Rb2MgGeTe4 [I-42m], -1.6% biaxial strain in the (100) plane by r²SCAN => lowest ω_opt(Γ) (< 0 if imaginary) 46.49 1/cm
Al1 Ga1 Sn1 Y1 [Pmmm] by LDA => cell volume per atom 20.4 A^3/atom
Co4NiPtGa6 [I4/mmm] by r²SCAN => mean density of states in a window of roughly ±0.4 eV centred on EF 0.381 states/eV per atom, maximum phonon frequency at Γ (simulation cell) 287.3 1/cm
Li1 Na1 Rb2 Se2 [P-4m2] by PBEsol (remark: without LO-TO splitting) => highest optical phonon frequency at Γ 283 1/cm
Ba4 O12 Pb1 Zr3 [Im-3m], -1.6% uniaxial deformation along [111] by HSE06 => calculated direct gap Eg,dir 4.120 eV, E_strained − E_unstrained 2.665 meV/atom, uniaxial tensile stress (negative in compression) -3.593 GPa
BaCa3Pd [Pm-3m] by PET-OMAD-S (machine-learned potential) => E_f -0.29 eV per atom
Al1 As6 Ga5 [P31m] by AM05 (remark: doubtful: it includes the strain energy of another functional's geometry) => E_f -0.35 eV per atom
Bi1 Hf2 Sb1 Ti2 [I4mm] by HSE03 => mean density of states in a window of roughly ±0.4 eV centred on EF 0.535 states/eV per atom
Cd3HgZn2Te6 [Cm], +1% biaxial strain in the (100) plane by PBEsol => cell volume per atom 32.2 A^3/atom
MgAl2GeN4 [I-42m] by SevenNet-0 (machine-learned potential) (remark: without LO-TO splitting) => highest optical phonon frequency at Γ 698 1/cm
Pt1 S2 Se2 Sn1 [C2/m], -1.6% uniaxial deformation along [001] by rVV10 => E_strained − E_unstrained 2.086 meV/atom, uniaxial tensile stress (negative in compression) -1.737 GPa
BaSrZn2Si2 [P-3m1] by r2SCAN+SOC => cell volume per atom 25.3 A^3/atom
Cd4SSeTe2 [P3m1] by PET-MAD-S 1.6 (machine-learned potential) => cell volume per atom 30.9 A^3/atom
Mg4SeTe3 [R3m] by evGW0@r2SCAN => calculated electronic band gap 3.63 eV
Ca2 La2 O2 S3 [C2/m] by HISS => calculated direct gap Eg,dir 3.796 eV
Bi3 Cl4 Sc1 Se4 [Cm] by HSE06+D3(BJ) => hole eff. mass (directional harmonic avg.) 1.394 m₀, ΔE_mix vs. P63mc BiSeCl and P63mc ScSeCl -8.747 meV/atom